DFT results

1. amorphous InGaZnO4 of low density (5.24 g/cm³), O atom (bonded to 1 In, 2 Ga and 1 Zn; 3.98 Å from the defect) at an O vacancy (charge 0; the missing O was bonded to 2 In and 2 Zn; nearest metals In at 1.8 Å, In at 2.2 Å, Zn at 2.5 Å and Zn at 2.6 Å): HSE06 on r2SCAN geometries (remark: such values missed their lab check; a learned potential made the glass) quadrupole coupling C_Q of ¹⁷O -2.48 MHz